Relaxed structures from a DFT study of interstitial H near the interface of HfO2 on Si(001)

They can include metastable forms and reference structures, such as a clean host or a free molecule. Learned potentials proposed many of the starting structures, and made any amorphous part.

A periodic cell (H5Hf39O90Si104, charge +1), relaxed in r2SCAN:
238
Lattice="10.8885 0 0 0 10.8885 0 -0.3885 -0.5417 31.6355" pbc="T T T"
O 1.34 9.325 0.146
O 1.185 4.135 0.289
Si 7.648 8.386 0.377
Si 0.171 10.454 0.374
Si 5.385 10.728 0.431
Si 2.407 3.066 0.528
Si 10.865 5.184 0.638
Si 7.449 3.174 0.727
Si 5.83 4.966 0.708
Si 2.416 8.21 0.671
Si 1.244 1.286 1.64
Si 9.338 9.472 1.687
Si 6.549 1.341 1.855
Si 9.302 4.019 1.913
Si 3.978 4.097 1.918
Si 1.151 6.741 1.946
Si 6.693 6.792 1.879
Si 3.942 9.504 1.867
Si 8.023 -0.03 3.106
Si 10.714 2.55 3.09
Si 2.562 0.018 3.162
Si 5.285 8.12 3.218
Si 10.657 8.156 3.181
Si 5.222 2.66 3.282
Si 2.586 5.441 3.256
Si 8.04 5.461 3.278
Si 1.206 3.939 4.449
Si 9.358 1.288 4.537
Si 1.161 9.538 4.512
Si 6.669 9.511 4.523
Si 3.877 1.32 4.626
Si 6.625 4.063 4.575
Si 3.923 6.79 4.615
Si 9.357 6.847 4.615
Si 10.539 5.177 5.703
Si 5.302 -0.035 5.912
Si 10.71 -0.031 5.927
Si 7.981 2.656 5.894
Si 2.575 8.22 5.888
Si 2.525 2.696 5.959
Si 5.279 5.42 5.958
Si 7.983 8.177 5.96
H 0.724 5.834 6.685
Si 1.171 1.331 7.295
Si 6.633 1.323 7.302
Si 9.314 3.994 7.297
Si 3.906 4.067 7.313
Si 6.636 6.799 7.299
Si 3.94 9.525 7.294
Si 9.355 9.521 7.315
Si 1.423 7.002 7.521
Si 2.563 -0.009 8.632
Si 8.013 5.437 8.624
Si 7.999 -0.014 8.688
Si 5.277 2.696 8.666
Si 10.732 2.703 8.657
Si 5.277 8.148 8.661
Si 10.685 8.179 8.72
Si 2.633 5.424 8.768
Si 3.895 1.333 10.024
Si 9.375 1.362 10.029
Si 6.665 4.086 9.989
Si 9.358 6.747 10.047
Si 1.236 9.53 10.023
Si 6.617 9.503 10.039
Si 1.183 4.059 10.055
Si 3.99 6.803 10.099
Si -0.121 0.012 11.365
Si 5.236 -0.026 11.395
Si 2.553 2.688 11.41
Si 8.026 2.758 11.358
Si 5.34 5.401 11.418
Si 10.731 5.417 11.431
Si 7.954 8.096 11.379
Si 2.576 8.164 11.395
Si 6.589 1.437 12.639
Si 9.366 9.503 12.601
Si 3.947 4.042 12.745
Si 1.251 6.78 12.746
Si 1.205 1.34 12.816
Si 9.37 4.065 12.813
Si 6.647 6.739 12.84
Si 3.895 9.5 12.812
Si 7.994 0.053 13.82
Si 10.697 8.157 13.976
Si 5.281 2.702 14.149
Si 2.656 5.424 14.113
Si 2.552 -0.019 14.211
Si -0.121 2.737 14.188
Si 8.011 5.375 14.233
Si 5.229 8.093 14.161
Si 6.691 9.604 15.164
Si 9.244 1.327 15.315
Si 9.48 6.774 15.432
Si 1.129 9.428 15.444
Si 1.318 4.102 15.53
Si 3.972 1.313 15.579
Si 6.603 4.028 15.625
Si 3.931 6.734 15.655
Si 8.115 8.347 16.447
Si 10.33 -0.282 16.567
Si 0.35 5.876 16.735
Si 1.993 7.63 16.675
Si 5.558 -0.01 16.762
Si 7.689 2.297 16.807
Si 2.914 2.968 16.903
Si 5.147 5.21 17.116
O 9.184 9.489 17.202
O 6.642 1.111 17.339
O 6.97 7.652 17.325
O 4.032 4.027 17.573
O 10.585 0.436 18.024
H 8.394 2.841 17.993
O 4.999 9.892 17.961
H 2.173 8.066 18.077
O -0.005 5.42 18.239
O 2.351 2.324 18.292
O 5.736 5.761 18.54
Hf 5.972 8.002 19.043
Hf 9.226 10.234 19.312
O 7.717 8.983 19.4
Hf 0.992 1.4 19.469
O 1.665 10.293 19.536
O 3.904 7.886 19.573
Hf 3.668 9.997 19.704
O 10.571 2.841 19.786
O 8.571 6.15 19.836
O 8.082 0.902 19.878
O 4.326 1.058 19.929
O 5.972 3.014 20.019
Hf 10.107 4.86 19.977
Hf 3.941 3.166 20.208
O 10.115 8.741 20.296
Hf 6.826 4.955 20.444
O 2.478 4.552 20.483
O 5.486 9.72 20.613
O 8.5 3.777 20.66
O 10.483 0.378 20.786
Hf 6.244 0.891 20.768
O 6.516 7.131 20.753
O 2.086 1.966 21.073
O 4.812 5.056 21.051
Hf 3.33 6.611 21.132
Hf 8.387 7.85 21.169
Hf 9.203 2.01 21.384
O 0.348 5.278 21.544
Hf 0.854 9.576 21.474
O 1.517 7.644 21.574
O 2.945 10.069 21.632
O 7.624 9.899 21.878
O 7.3 1.943 22.176
O 4.055 2.872 22.24
Hf 1.658 3.807 22.284
O 4.412 7.667 22.323
O 9.136 6.344 22.406
O 6.898 4.941 22.492
O 5.244 0.461 22.639
O -0.226 2.825 22.559
Hf 3.201 0.867 22.741
Hf 5.698 9.105 22.742
O 10.175 8.733 22.839
O 3.034 5.431 22.929
Hf 0.157 6.766 22.995
Hf 5.017 4.525 23.22
O 7.418 7.966 23.244
O 1.065 -0.257 23.268
O 9.216 0.776 23.392
O 2.038 2.255 23.681
Hf 8.619 9.76 23.71
Hf 7.833 6.011 24.009
Hf 0.207 1.477 24.086
Hf 6.783 1.491 24.086
O 0.862 5.04 24.055
O 1.633 7.728 24.342
O 6 3.255 24.41
O 6.674 10.357 24.433
O 3.3 -0.256 24.488
O 5.721 5.996 24.506
O 4.967 8.589 24.744
O 9.93 6.657 24.831
Hf 2.617 5.99 24.94
O 3.663 4.236 25.083
O 8.545 4.421 25.202
Hf 1.658 9.578 25.253
O 0.247 2.858 25.539
O 5.123 1.339 25.573
O 8.872 9.617 25.699
O 0.727 0.398 25.797
O 7.998 1.516 25.757
Hf 10.512 4.8 25.757
O 7.646 7.039 25.841
Hf 4.794 10.276 25.878
Hf 5.668 7.254 26.089
Hf 4.379 2.992 26.399
O 1.407 5.647 26.537
O 3.655 6.828 26.486
Hf 9.404 7.769 26.562
O 0.352 8.701 26.735
Hf 7.79 3.294 26.83
O 3.063 9.478 26.776
O 5.929 4.196 26.892
O 6.235 9.203 27.041
Hf 8.012 -0.125 27.296
O 2.505 2.695 27.337
Hf 0.478 1.826 27.357
O 9.766 3.379 27.353
O 9.893 5.989 27.503
O 4.495 0.333 27.925
O 9.822 0.492 27.862
O 7.095 1.711 28.005
Hf 2.311 6.658 28.102
O 6.109 6.739 28.109
O 8.89 8.892 28.209
O 1.436 0.217 28.551
O 7.82 4.332 28.736
O 3.665 5.298 28.682
Hf -0.066 9.714 28.668
O 4.727 2.959 28.764
Hf 3.127 9.924 28.776
Hf 5.851 4.895 28.869
Hf 10.077 4.622 29.008
O 1.656 8.455 28.994
O 0.526 2.974 29.091
Hf 2.503 3.623 29.145
O 6.947 -0.43 29.181
O 1.189 5.365 29.183
Hf 6.395 8.49 29.156
Hf 5.634 1.171 29.261
O 4.423 8.497 29.282
O 7.498 7.363 30.492
O 10.204 10.215 30.505
O 4.466 0.016 30.676
O 2.779 2.436 30.737
O 5.358 4.864 30.796
H 7.289 2.287 30.893
O 9.761 5.11 30.914
H 2.69 6.982 31.164
O 6.12 9.041 31.613

A periodic cell (H5Hf39O90Si104, charge -1), relaxed in r2SCAN:
238
Lattice="10.8885 0 0 0 10.8885 0 -0.3885 -0.5417 31.6355" pbc="T T T"
O 1.332 9.297 0.133
O 1.214 4.121 0.255
Si 7.662 8.355 0.363
Si 0.179 10.441 0.393
Si 5.37 10.681 0.421
Si 2.427 3.042 0.529
Si 7.454 3.149 0.724
Si 5.847 4.95 0.715
Si 0.001 5.157 0.651
Si 2.405 8.183 0.678
Si 1.26 1.268 1.655
Si 9.339 9.454 1.689
Si 6.547 1.307 1.837
Si 9.322 3.985 1.911
Si 3.994 4.077 1.917
Si 6.743 6.765 1.874
Si 3.943 9.467 1.867
Si 1.158 6.715 1.967
Si 8.027 -0.044 3.111
Si 10.741 2.542 3.108
Si 2.57 -0.015 3.169
Si 5.324 8.093 3.193
Si 10.642 8.124 3.196
Si 5.233 2.633 3.282
Si 2.605 5.41 3.262
Si 8.082 5.439 3.289
Si 9.367 1.281 4.542
Si 1.202 3.953 4.481
Si 1.165 9.501 4.518
Si 6.676 9.491 4.524
Si 3.886 1.287 4.629
Si 6.649 4.044 4.574
Si 3.954 6.778 4.585
Si 9.404 6.781 4.66
Si 5.3 -0.064 5.92
Si 10.71 -0.056 5.923
Si 2.534 2.674 5.944
Si 8.022 2.673 5.908
Si 10.777 5.31 5.862
Si 5.282 5.396 5.946
Si 7.998 8.145 5.943
Si 2.591 8.154 5.859
Si 1.482 6.497 7.058
Si 1.164 1.32 7.288
Si 6.635 1.329 7.294
Si 3.922 4.025 7.303
Si 9.378 4.043 7.273
Si 6.635 6.784 7.29
Si 3.912 9.489 7.281
Si 9.29 9.557 7.305
H 0.466 7.416 7.966
Si 2.547 -0.031 8.613
Si 5.281 2.673 8.647
Si 8.019 5.426 8.607
Si 5.255 8.129 8.646
Si 7.965 -0.007 8.681
Si 10.711 2.694 8.65
Si 2.619 5.354 8.698
Si 10.443 8.391 8.911
Si 3.874 1.322 10.005
Si 9.352 1.353 10.022
Si 1.169 4.049 10.036
Si 6.653 4.088 9.971
Si 3.928 6.779 10.043
Si 6.592 9.497 10.027
Si 1.207 9.565 10.046
Si 9.278 6.759 10.086
Si 8.008 2.764 11.341
Si 5.208 -0.031 11.375
Si 10.742 0.021 11.373
Si 2.531 2.68 11.393
Si 5.3 5.402 11.376
Si 10.714 5.419 11.398
Si 7.905 8.101 11.399
Si 2.552 8.154 11.36
Si 6.567 1.437 12.621
Si 9.335 9.508 12.602
Si 3.923 4.042 12.722
Si 1.23 6.778 12.724
Si 1.174 1.356 12.818
Si 9.348 4.079 12.794
Si 6.585 6.742 12.834
Si 3.858 9.501 12.789
Si 7.972 0.061 13.813
Si 10.674 8.162 13.957
Si 5.256 2.704 14.128
Si 2.635 5.426 14.094
Si 2.526 -0.013 14.194
Si -0.143 2.764 14.184
Si 7.979 5.385 14.208
Si 5.18 8.1 14.156
Si 6.661 9.609 15.15
Si 9.222 1.343 15.305
Si 9.457 6.778 15.411
Si 1.103 9.434 15.428
Si 1.301 4.118 15.532
Si 3.948 1.316 15.57
Si 6.578 4.033 15.606
Si 3.896 6.738 15.655
Si 8.101 8.359 16.42
Si 10.31 -0.271 16.547
Si 0.325 5.887 16.726
Si 1.962 7.64 16.671
Si 5.541 -0.002 16.751
Si 7.663 2.307 16.792
Si 2.904 2.98 16.896
Si 5.133 5.215 17.106
O 9.161 9.504 17.202
O 6.622 1.118 17.344
O 6.976 7.663 17.329
O 4.027 4.026 17.598
O 10.58 0.437 18.019
H 8.359 2.854 17.984
O 4.999 9.898 17.971
H 2.136 8.078 18.075
O -0.029 5.435 18.241
O 2.35 2.341 18.304
O 5.733 5.767 18.536
Hf 5.968 8.011 19.024
Hf 9.217 10.239 19.299
O 7.706 8.992 19.409
Hf 0.981 1.405 19.453
O 1.665 10.306 19.542
O 3.901 7.899 19.579
Hf 3.669 10.007 19.699
O 10.564 2.85 19.787
O 8.566 6.161 19.849
O 8.074 0.907 19.883
O 4.313 1.073 19.932
O 5.959 3.022 20.031
Hf 10.104 4.87 19.973
Hf 3.921 3.18 20.176
O 10.105 8.755 20.302
Hf 6.817 4.97 20.433
O 2.469 4.572 20.479
O 5.478 9.744 20.626
O 8.49 3.785 20.651
O 6.506 7.142 20.745
O 10.476 0.387 20.782
Hf 6.234 0.917 20.767
O 4.804 5.074 21.043
O 2.07 1.978 21.066
Hf 3.331 6.63 21.133
Hf 8.373 7.86 21.169
Hf 9.202 2.02 21.377
O 0.342 5.288 21.547
Hf 0.851 9.593 21.473
O 1.513 7.658 21.575
O 2.943 10.08 21.634
O 7.62 9.905 21.887
O 7.305 1.954 22.181
O 4.028 2.9 22.225
Hf 1.662 3.819 22.28
O 4.413 7.681 22.33
O 9.136 6.362 22.417
O 6.893 4.958 22.487
O 5.239 0.491 22.643
O -0.231 2.837 22.559
Hf 3.195 0.884 22.734
Hf 5.695 9.127 22.747
O 3.03 5.448 22.931
O 10.183 8.749 22.852
Hf 0.16 6.778 22.999
Hf 5.01 4.541 23.211
O 7.411 7.973 23.245
O 1.069 -0.232 23.26
O 9.215 0.783 23.4
O 2.037 2.271 23.681
Hf 8.618 9.767 23.715
Hf 7.835 6.017 24.014
Hf 0.205 1.493 24.087
Hf 6.787 1.499 24.093
O 0.865 5.054 24.062
O 1.641 7.744 24.341
O 5.972 3.252 24.388
O 6.671 10.367 24.425
O 3.306 -0.233 24.488
O 5.728 6.002 24.512
O 9.938 6.668 24.839
O 4.967 8.602 24.753
Hf 2.62 6.007 24.95
O 3.665 4.255 25.091
O 8.55 4.429 25.215
Hf 1.663 9.593 25.263
O 0.255 2.874 25.541
O 5.141 1.347 25.605
O 8.859 9.627 25.705
O 0.73 0.415 25.793
O 7.998 1.525 25.767
Hf 10.522 4.819 25.771
O 7.657 7.054 25.838
Hf 4.785 10.285 25.897
Hf 5.681 7.268 26.096
Hf 4.393 3.009 26.406
O 3.669 6.844 26.488
O 1.418 5.678 26.551
Hf 9.415 7.783 26.57
O 0.35 8.724 26.719
O 3.056 9.505 26.783
Hf 7.812 3.294 26.857
O 5.956 4.193 26.891
O 6.232 9.206 27.049
Hf 8.017 -0.129 27.317
O 2.519 2.703 27.342
Hf 0.49 1.837 27.361
O 9.789 3.395 27.36
O 9.899 6.006 27.513
O 4.506 0.325 27.948
O 9.828 0.509 27.865
O 7.11 1.705 28.028
Hf 2.36 6.681 28.128
O 6.128 6.737 28.108
O 8.906 8.911 28.212
O 1.445 0.23 28.548
O 7.84 4.33 28.745
O 3.694 5.288 28.674
Hf -0.06 9.73 28.687
O 4.749 2.954 28.757
Hf 3.133 9.94 28.817
Hf 5.871 4.894 28.883
Hf 10.11 4.638 29.025
O 1.646 8.472 28.991
O 0.545 2.983 29.092
O 6.942 -0.444 29.19
Hf 2.521 3.623 29.16
O 1.219 5.377 29.182
O 4.367 8.42 29.218
Hf 6.359 8.48 29.184
Hf 5.648 1.17 29.289
O 7.507 7.346 30.462
O 10.224 10.224 30.514
O 4.435 -0.06 30.636
O 2.8 2.409 30.725
O 5.373 4.854 30.794
H 7.261 2.264 30.873
O 9.793 5.106 30.919
H 2.67 6.963 31.156
O 6.094 8.987 31.548

A periodic cell (H5Hf39O90Si104, net moment 1 μB), relaxed in r2SCAN:
238
Lattice="10.8885 0 0 0 10.8885 0 -0.3885 -0.5417 31.6355" pbc="T T T"
O 1.341 9.348 0.16
O 1.2 4.149 0.274
Si 7.645 8.382 0.378
Si 0.17 10.477 0.398
Si 5.37 10.713 0.427
Si 2.416 3.075 0.538
Si 7.457 3.177 0.733
Si 5.84 4.973 0.717
Si 10.878 5.19 0.65
Si 2.402 8.217 0.689
Si 1.245 1.313 1.671
Si 9.333 9.473 1.689
Si 6.545 1.337 1.845
Si 9.312 4.027 1.925
Si 3.987 4.109 1.922
Si 6.705 6.794 1.894
Si 3.94 9.499 1.879
Si 1.148 6.746 1.973
Si 8.022 -0.026 3.11
Si 10.737 2.601 3.139
Si 2.559 0.015 3.17
Si 5.294 8.121 3.231
Si 10.629 8.15 3.202
Si 5.227 2.664 3.282
Si 2.602 5.443 3.272
Si 8.058 5.472 3.296
Si 9.365 1.298 4.533
Si 1.205 4.013 4.523
Si 1.161 9.523 4.512
Si 6.671 9.513 4.536
Si 3.882 1.319 4.62
Si 6.643 4.062 4.58
Si 3.922 6.811 4.633
Si 9.39 6.796 4.663
Si 5.294 -0.035 5.912
Si 10.71 -0.035 5.92
Si 2.531 2.691 5.948
Si 8.019 2.678 5.899
Si 10.776 5.392 5.922
Si 2.517 8.174 5.913
Si 5.267 5.399 5.963
Si 8.011 8.176 5.959
Si 9.409 4.017 7.248
Si 1.167 1.334 7.287
Si 6.649 1.329 7.282
Si 3.9 4.045 7.321
Si 1.212 6.773 7.301
Si 6.625 6.811 7.294
Si 3.879 9.539 7.256
Si 9.369 9.513 7.325
Si 2.544 -0.007 8.614
Si 10.729 2.692 8.644
Si 8.05 5.401 8.606
Si 5.218 8.179 8.622
Si 7.995 -0.02 8.673
Si 5.285 2.678 8.654
Si 2.56 5.422 8.684
Si 10.727 8.128 8.659
H 6.801 6.759 8.984
Si 3.891 1.322 10.004
Si 9.374 1.351 10.01
Si 1.19 4.041 10.031
Si 6.671 4.074 9.966
Si 9.375 6.75 10.018
Si 3.941 6.784 10.026
Si 1.223 9.506 9.984
Si 6.6 9.495 10.008
Si -0.123 -0.008 11.333
Si 8.03 2.749 11.338
Si 7.947 8.082 11.339
Si 5.231 -0.034 11.373
Si 2.553 2.678 11.39
Si 5.321 5.404 11.36
Si 10.736 5.405 11.4
Si 2.572 8.155 11.358
Si 6.588 1.429 12.618
Si 9.355 9.492 12.572
Si 3.949 4.04 12.713
Si 1.25 6.773 12.719
Si 1.202 1.325 12.788
Si 9.373 4.061 12.789
Si 6.633 6.73 12.797
Si 3.891 9.486 12.785
Si 7.994 0.045 13.799
Si 10.693 8.15 13.948
Si 5.279 2.7 14.125
Si 2.656 5.417 14.088
Si 5.229 8.084 14.135
Si 2.55 -0.028 14.188
Si -0.118 2.727 14.164
Si 8.004 5.372 14.2
Si 6.69 9.595 15.146
Si 9.247 1.319 15.295
Si 9.477 6.768 15.406
Si 1.125 9.421 15.422
Si 1.321 4.094 15.511
Si 3.971 1.306 15.56
Si 6.603 4.024 15.603
Si 3.931 6.726 15.635
Si 8.121 8.344 16.429
Si 10.333 10.603 16.554
Si 5.561 -0.014 16.745
Si 0.346 5.868 16.713
Si 1.991 7.622 16.654
Si 7.691 2.293 16.783
Si 2.92 2.965 16.888
Si 5.151 5.206 17.102
O 9.186 9.487 17.196
O 6.645 1.107 17.325
O 6.985 7.653 17.324
O 4.038 4.02 17.57
O 10.593 0.431 18.016
H 8.392 2.837 17.972
O 5.009 9.893 17.959
H 2.171 8.057 18.058
O -0.009 5.419 18.224
O 2.356 2.326 18.284
O 5.74 5.76 18.529
Hf 5.978 8.004 19.028
Hf 9.23 10.236 19.303
O 7.719 8.989 19.401
Hf 0.997 1.402 19.457
O 1.675 10.299 19.537
O 3.911 7.893 19.573
Hf 3.679 10.004 19.7
O 10.577 2.844 19.781
O 8.581 6.156 19.842
O 8.087 0.904 19.877
O 4.332 1.067 19.925
O 5.976 3.019 20.026
Hf 10.118 4.865 19.966
Hf 3.942 3.174 20.198
O 10.116 8.75 20.3
Hf 6.832 4.962 20.438
O 2.482 4.564 20.479
O 5.491 9.732 20.618
O 8.507 3.782 20.652
O 6.52 7.134 20.741
O 10.488 0.383 20.779
Hf 6.249 0.902 20.768
O 4.817 5.066 21.047
O 2.088 1.974 21.065
Hf 3.34 6.623 21.132
Hf 8.386 7.856 21.168
Hf 9.212 2.016 21.377
O 0.35 5.286 21.541
Hf 0.861 9.587 21.474
O 1.524 7.654 21.575
O 2.954 10.077 21.631
O 7.629 9.907 21.882
O 7.313 1.948 22.178
O 4.05 2.888 22.234
Hf 1.667 3.817 22.28
O 4.424 7.676 22.325
O 9.144 6.36 22.413
O 6.905 4.953 22.489
O 5.248 0.478 22.64
O -0.221 2.833 22.556
Hf 3.203 0.876 22.74
Hf 5.703 9.122 22.748
O 10.191 8.747 22.849
O 3.04 5.443 22.93
Hf 0.167 6.776 22.998
Hf 5.023 4.537 23.217
O 7.421 7.973 23.242
O 1.079 -0.236 23.26
O 9.225 0.781 23.397
O 2.045 2.269 23.68
Hf 8.626 9.766 23.714
Hf 7.842 6.019 24.014
Hf 0.214 1.49 24.087
Hf 6.794 1.499 24.09
O 0.87 5.051 24.058
O 1.645 7.741 24.343
O 5.996 3.258 24.395
O 6.68 10.366 24.429
O 3.31 -0.24 24.491
O 5.734 6.003 24.51
O 9.942 6.667 24.837
O 4.974 8.601 24.751
Hf 2.626 6.002 24.947
O 3.673 4.249 25.089
O 8.554 4.43 25.211
Hf 1.667 9.588 25.264
O 0.259 2.871 25.541
O 5.138 1.348 25.592
O 8.872 9.627 25.704
O 0.735 0.411 25.795
O 8.004 1.524 25.764
Hf 10.524 4.815 25.767
O 7.66 7.055 25.838
Hf 4.795 10.285 25.892
Hf 5.683 7.266 26.094
Hf 4.39 3.004 26.407
O 1.42 5.67 26.546
O 3.67 6.842 26.488
Hf 9.418 7.782 26.569
O 0.359 8.719 26.73
Hf 7.808 3.298 26.847
O 3.065 9.498 26.784
O 5.949 4.196 26.894
O 6.239 9.209 27.048
Hf 8.02 -0.125 27.31
O 2.518 2.704 27.344
Hf 0.49 1.837 27.361
O 9.785 3.393 27.358
O 9.902 6.003 27.51
O 4.506 0.334 27.94
O 9.831 0.506 27.866
O 7.108 1.71 28.019
Hf 2.344 6.678 28.118
O 6.128 6.742 28.109
O 8.907 8.908 28.215
O 1.445 0.23 28.552
O 7.837 4.335 28.742
O 3.686 5.299 28.68
Hf -0.059 9.73 28.689
O 4.744 2.961 28.767
Hf 3.135 9.94 28.805
Hf 5.868 4.899 28.879
Hf 10.1 4.636 29.021
O 1.653 8.472 29
O 0.541 2.986 29.094
O 6.947 -0.435 29.19
Hf 2.517 3.631 29.157
O 1.211 5.378 29.182
O 4.393 8.454 29.244
Hf 6.375 8.488 29.176
Hf 5.647 1.175 29.279
O 7.495 7.358 30.487
O 10.219 10.24 30.517
O 4.44 -0.024 30.651
O 2.79 2.436 30.74
O 5.376 4.87 30.798
H 7.282 2.295 30.89
O 9.782 5.125 30.917
H 2.664 6.993 31.171
O 6.099 9.023 31.579

A periodic cell (H5Hf39O90Si104, net moment 1 μB), relaxed in r2SCAN:
238
Lattice="10.8885 0 0 0 10.8885 0 -0.3885 -0.5417 31.6355" pbc="T T T"
O 1.342 9.31 0.138
O 1.213 4.125 0.264
Si 7.669 8.369 0.361
Si 0.182 10.448 0.384
Si 5.383 10.697 0.42
Si 2.428 3.05 0.522
Si 0 5.164 0.643
Si 7.465 3.157 0.72
Si 5.852 4.954 0.708
Si 2.414 8.191 0.668
Si 1.263 1.276 1.647
Si 9.346 9.462 1.686
Si 6.559 1.318 1.837
Si 9.325 3.996 1.912
Si 3.999 4.081 1.909
Si 6.743 6.772 1.866
Si 3.951 9.476 1.859
Si 1.163 6.723 1.955
Si 8.035 -0.037 3.107
Si 10.746 2.55 3.103
Si 2.574 -0.009 3.16
Si 5.329 8.103 3.187
Si 10.65 8.13 3.186
Si 5.239 2.64 3.275
Si 2.61 5.417 3.252
Si 8.081 5.45 3.284
Si 9.376 1.286 4.535
Si 1.212 3.955 4.473
Si 1.169 9.505 4.507
Si 6.684 9.496 4.517
Si 3.893 1.292 4.616
Si 6.652 4.048 4.565
Si 3.965 6.783 4.574
Si 9.409 6.79 4.648
Si 5.307 -0.059 5.912
Si 10.719 -0.05 5.921
Si 2.542 2.675 5.937
Si 8.024 2.676 5.901
Si 10.773 5.313 5.852
Si 5.29 5.4 5.941
Si 8.003 8.148 5.941
Si 2.596 8.165 5.852
Si 1.472 6.513 7.053
Si 1.172 1.327 7.283
Si 6.638 1.335 7.285
Si 3.933 4.022 7.298
Si 9.382 4.044 7.268
Si 6.639 6.788 7.285
Si 3.921 9.492 7.275
Si 9.296 9.56 7.303
H 0.464 7.41 7.96
Si 2.554 -0.024 8.612
Si 10.717 2.694 8.647
Si 8.02 5.429 8.606
Si 5.263 8.132 8.643
Si 7.964 0.001 8.682
Si 5.289 2.675 8.652
Si 2.621 5.358 8.694
Si 10.46 8.382 8.91
Si 3.881 1.327 10.007
Si 9.357 1.36 10.021
Si 1.171 4.048 10.033
Si 6.658 4.089 9.973
Si 3.935 6.784 10.037
Si 6.592 9.499 10.027
Si 1.22 9.567 10.046
Si 9.284 6.755 10.088
Si 8.012 2.763 11.348
Si 5.214 -0.029 11.383
Si 10.747 0.03 11.378
Si 2.534 2.685 11.398
Si 5.301 5.405 11.38
Si 10.719 5.42 11.408
Si 7.901 8.102 11.406
Si 2.555 8.153 11.369
Si 6.573 1.437 12.627
Si 9.342 9.507 12.601
Si 3.928 4.043 12.727
Si 1.232 6.78 12.733
Si 1.182 1.358 12.823
Si 9.354 4.075 12.8
Si 6.587 6.739 12.84
Si 3.867 9.497 12.795
Si 7.976 0.06 13.82
Si 10.678 8.159 13.966
Si 5.262 2.704 14.135
Si 2.638 5.426 14.102
Si 2.53 -0.016 14.201
Si -0.14 2.756 14.191
Si 7.982 5.382 14.216
Si 5.189 8.098 14.165
Si 6.668 9.606 15.157
Si 9.226 1.339 15.313
Si 9.458 6.776 15.42
Si 1.108 9.432 15.436
Si 1.303 4.113 15.532
Si 3.954 1.314 15.571
Si 6.583 4.031 15.614
Si 3.901 6.737 15.66
Si 8.1 8.353 16.436
Si 10.314 -0.275 16.56
Si 0.326 5.883 16.732
Si 1.965 7.637 16.678
Si 5.543 -0.005 16.757
Si 7.668 2.304 16.802
Si 2.903 2.973 16.898
Si 5.132 5.213 17.113
O 9.165 9.498 17.201
O 6.625 1.116 17.341
O 6.965 7.657 17.328
O 4.023 4.024 17.583
O 10.577 0.435 18.024
H 8.365 2.853 17.991
O 4.992 9.896 17.965
H 2.142 8.073 18.081
O -0.026 5.425 18.24
O 2.343 2.329 18.293
O 5.727 5.764 18.538
Hf 5.965 8.006 19.037
Hf 9.217 10.237 19.309
O 7.709 8.986 19.404
Hf 0.983 1.403 19.464
O 1.662 10.3 19.54
O 3.899 7.893 19.576
Hf 3.666 10.004 19.703
O 10.563 2.845 19.787
O 8.564 6.154 19.843
O 8.075 0.905 19.881
O 4.317 1.067 19.93
O 5.964 3.018 20.027
Hf 10.102 4.864 19.978
Hf 3.929 3.174 20.198
O 10.107 8.748 20.299
Hf 6.82 4.962 20.442
O 2.472 4.563 20.481
O 5.481 9.732 20.619
O 8.492 3.781 20.66
O 10.476 0.382 20.785
Hf 6.236 0.906 20.769
O 6.508 7.136 20.75
O 4.806 5.065 21.05
O 2.076 1.974 21.07
Hf 3.329 6.622 21.134
Hf 8.377 7.855 21.17
Hf 9.2 2.014 21.384
O 0.344 5.284 21.546
Hf 0.85 9.585 21.475
O 1.514 7.652 21.574
O 2.942 10.075 21.633
O 7.623 9.901 21.88
O 7.299 1.948 22.181
O 4.039 2.886 22.235
Hf 1.659 3.815 22.284
O 4.411 7.676 22.327
O 9.135 6.353 22.411
O 6.894 4.948 22.492
O 5.238 0.475 22.641
O -0.23 2.833 22.56
Hf 3.195 0.874 22.741
Hf 5.696 9.117 22.747
O 10.18 8.742 22.847
O 3.031 5.442 22.93
Hf 0.158 6.773 22.998
Hf 5.011 4.535 23.219
O 7.415 7.97 23.244
O 1.067 -0.241 23.263
O 9.216 0.78 23.394
O 2.036 2.264 23.682
Hf 8.619 9.764 23.713
Hf 7.834 6.015 24.013
Hf 0.205 1.486 24.088
Hf 6.784 1.495 24.094
O 0.863 5.049 24.059
O 1.637 7.739 24.341
O 5.978 3.253 24.402
O 6.675 10.363 24.426
O 3.302 -0.242 24.491
O 5.726 6.001 24.509
O 4.968 8.598 24.75
O 9.934 6.663 24.835
Hf 2.618 6.002 24.947
O 3.664 4.25 25.087
O 8.548 4.425 25.209
Hf 1.661 9.586 25.262
O 0.253 2.868 25.54
O 5.135 1.34 25.593
O 8.868 9.624 25.701
O 0.727 0.407 25.795
O 8 1.522 25.761
Hf 10.519 4.811 25.765
O 7.653 7.049 25.838
Hf 4.787 10.28 25.893
Hf 5.677 7.264 26.093
Hf 4.392 3.004 26.399
O 1.414 5.667 26.545
O 3.664 6.84 26.487
Hf 9.41 7.778 26.567
O 0.353 8.713 26.728
Hf 7.806 3.296 26.846
O 3.059 9.494 26.784
O 5.948 4.198 26.889
O 6.236 9.207 27.045
Hf 8.017 -0.126 27.307
O 2.516 2.701 27.337
Hf 0.488 1.833 27.36
O 9.782 3.389 27.357
O 9.897 5.999 27.508
O 4.502 0.329 27.939
O 9.827 0.503 27.864
O 7.104 1.709 28.015
Hf 2.339 6.673 28.116
O 6.124 6.74 28.107
O 8.899 8.905 28.21
O 1.443 0.225 28.549
O 7.833 4.332 28.74
O 3.683 5.295 28.676
Hf -0.06 9.724 28.678
O 4.742 2.958 28.754
Hf 3.134 9.934 28.805
Hf 5.865 4.896 28.874
Hf 10.099 4.631 29.018
O 1.653 8.466 28.994
O 0.541 2.98 29.091
Hf 2.517 3.624 29.149
O 6.947 -0.434 29.186
O 1.208 5.373 29.18
O 4.397 8.454 29.244
Hf 6.381 8.487 29.171
Hf 5.643 1.173 29.276
O 7.519 7.357 30.467
O 10.221 10.22 30.51
O 4.45 -0.03 30.65
O 2.799 2.416 30.722
O 5.372 4.857 30.791
H 7.288 2.273 30.877
O 9.784 5.105 30.917
H 2.678 6.967 31.151
O 6.112 9.006 31.567
